Calculated properties

Formula & Case & Functional & Remark & Maximum C-H bond length within the adsorbate [angstrom] & Adsorbate C–C bond length [angstrom] & Carbon–iodine bond length in the adsorbate [angstrom] \\
\hline
CH₃CH₂I adsorbed on a (111) iridium surface already carrying 3.1 acetylacetonate groups per square nanometer & 1.61 nm² cell, acac: acetylacetonate & rev-vdW-DF2 & the layer has a lower arrangement that the search missed; the search may have missed a lower arrangement of the layer & 1.10 & 1.51 & 2.19 \\